Simulation summary

crystal	space group	case	theory	bond length F-Hf (the shortest at the defect) [Å]	net spin moment [μB]
monoclinic hafnium oxide	P2_1/c	fluorine interstitial, C1 geometry, q = -1	DFT (r2SCAN)	2.135	0